DFT results

r2SCAN+rVV10 with HSE06 band edges predicts that Ca3BiN(100) [Pm-3m] with an YSi2(11-20) [P6/mmm] overlayer, fit 3 (remark: this method failed a lab check: a barrier's change between two metals on one substrate) has an electron barrier of 0.627 eV. r2SCAN+rVV10 gives V(110) [Im-3m]/Dy2O2Te(101) [I4/mmm] a shortest distance across of 1.98 Å and an interface dipole of 3.38 eV. r2SCAN+rVV10 predicts that VP(10-10) [P63/mmc]/YMg(100) [Pm-3m] has a work of separation of 2.68 J/m², a shortest distance across of 2.63 Å and a contact potential of 1.92 eV. r2SCAN+rVV10 with HSE06 band edges predicts that a CuGaSe2(110) [I-42d]/TlCl(110) [Pm-3m] heterostructure has a valence offset (film less substrate) of 1.67 eV and a conduction offset (film less substrate) of 0.773 eV. DFT-r2SCAN predicts that the Pm2YSi2 (211) surface (space group P4/mbm, no. 127) has a surface energy of 1.21 J/m2. r2SCAN+rVV10 with HSE06 band edges gives a CsN3(112) [I4/mcm]/MgF2(100) [P42/mnm] heterostructure a valence offset (film less substrate) of 4.13 eV and a conduction offset (film less substrate) of -0.0979 eV. r2SCAN+rVV10 with HSE06 band edges gives a vertical MgI2/SbI3 heterostructure of monolayers (remark: this method failed a lab check: barrier for holes) a hole barrier from the lower sheet into the upper of 0.304 eV. r2SCAN+rVV10 predicts that InGaO3(0001) [P63/mmc]/WS2(0001) [P63/mmc] has a work of separation of 0.291 J/m², a shortest distance across of 3.09 Å and an interface dipole of 0.820 eV.